First-principles data

| Compound | Symmetry | Case | Method | Theoretical energy gap [eV] |
|---|---|---|---|---|
| ZrMoIr2Si2 | Pmc21 | at 2 GPa | PBEsol | 0.00 |